With HSE06 on r2SCAN geometries, we obtain for GaP [F-43m] (in shear on (111) along [11-2], other stresses relaxed) (remark: on a coarse k-mesh that may miss the band edges) an E_g at the highest stress reached with r2SCAN of 0.00 eV.